Calculated properties

When the (110) surface of Y3PdAg2 (P4/mmm) (10.0 Å film) is calculated with optB86b-vdW, the work function φ is 3.45 eV.
We ran PBEsol on the Ti4AlC2S (11-20) surface (P-6m2) (7.8 Å thick) and found that its work function φ is 3.45 eV.
We ran r²SCAN on the TbAl2Ge2 (11-20) surface (P-3m1) (4.2 Å thick) and found that its work function φ is 3.89 eV.
When the Nb2AuC (11-20) surface (R3m) (9.4 Å thick) is calculated with HSE06, the work function φ is 3.39 eV.
We ran r2SCAN+SOC on the Nb5Te4 (101) surface (I4/m) (13.7 Å thick) and found that its work function φ is 3.97 eV.
We ran r²SCAN on the (100) surface of HfRhNiZn (I-4m2) (4.0 Å film) and found that its work function φ is 4.16 eV.
We ran AM05 on the NbW4Mo5 (101) surface (P4/mmm) (9.3 Å thick) and found that its work function φ is 3.39 eV.
We ran PBEsol+SOC on a (0001) film of Ru4Co (~11 Å thick ({111} of the parent cubic lattice), outermost Ru replaced by Cu) and found that its work function φ is 4.90 eV.
When the VCr2 (001) surface (I4/mmm) (8.6 Å thick) is calculated with LDA, the work function φ is 3.98 eV.
We ran PBEsol on the pentamagnesium digallide (001) surface (C2/c) (6.8 Å thick) and found that its work function φ is 3.85 eV.
We ran r2SCAN+rVV10+SOC on the LaCuAuGe2 (100) surface (I-4m2) (4.3 Å thick) and found that its work function φ is 4.08 eV.
When the NbRh (110) surface (Pmma) (6.5 Å thick) is calculated with r²SCAN, the work function φ is 3.91 eV.
We ran LDA on the (100) surface of Al3B2As5 (I-4m2) (5.6 Å film) and found that its work function φ is 4.86 eV.
When a (100) film of SrCuZnGe2 (thickness: approx. 9 Å, indexing: ordered cell) is calculated with mBEEF, the work function φ is 3.96 eV.
We ran r2SCAN+SOC on the IrPt2 (10-10) surface (P-3m1) (21.5 Å thick) and found that its work function φ is 5.50 eV.
When the TiTa5W6 (001) surface (Immm) (6.8 Å thick) is calculated with TM, the work function φ is 4.91 eV.
We ran r²SCAN on the MnPd4Cu4 (100) surface (I4/mmm) (7.9 Å thick) and found that its work function φ is 4.66 eV.
When the Au2CuSn4 (110) surface (C2/m) (7.7 Å thick) is calculated with r²SCAN, the work function φ is 4.32 eV.
We ran LDA on a (110) film of CV2 (approx. thickness 7 Å, Mo instead of the outermost V) and found that its work function φ is 3.27 eV.
When the Sc5Bi (100) surface (Cmmm) (6.7 Å thick) is calculated with LDA, the work function φ is 2.72 eV.
When the MnRh2Al (110) surface (Fm-3m) (6.3 Å thick) is calculated with optB86b-vdW, the work function φ is 4.75 eV.
When the Y5Ir4Ni (110) surface (P4/mmm) (7.1 Å thick) is calculated with r2SCAN+rVV10, the work function φ is 3.80 eV.
When a sheet of MnFeS2 (P-4m2) (4 layers thick) is calculated with HSEsol (remark: doubtful), the work function φ is 5.80 eV.
When the Mn2Ga2Si (0001) surface (P-3m1) (10.0 Å thick) is calculated with vdW-DF-cx, the work function φ is 4.45 eV.
We ran r²SCAN on the (0001) surface of YPt2Pd3 (R-3m) (14.0 Å film) and found that its work function φ is 4.20 eV.
We ran r²SCAN on a (110) film of Mg2Rh (~11 Å thick) and found that its work function φ is 4.07 eV.
When the TiNi2Ga (110) surface (P4/mmm) (8.5 Å thick) is calculated with optPBE-vdW, the work function φ is 4.36 eV.
When the WIr3 (111) surface (Pm-3m) (6.7 Å thick) is calculated with HSE06, the work function φ is 5.42 eV.
When the Sc5Co4Ga (110) surface (P4/mmm) (8.8 Å thick) is calculated with HSE06 (remark: doubtful), the work function φ is 3.91 eV.
When the Nb3WC4 (11-20) surface (R-3m) (6.3 Å thick) is calculated with HSE06, the work function φ is 4.07 eV.
We ran HSE03 on the Sc4Pd2NiZn (11-20) surface (R-3m) (6.9 Å thick) and found that its work function φ is 3.52 eV.
We ran r2SCAN+rVV10 on the Ti2Ni3Cu (11-20) surface (P-3m1) (4.1 Å thick) and found that its work function φ is 4.33 eV.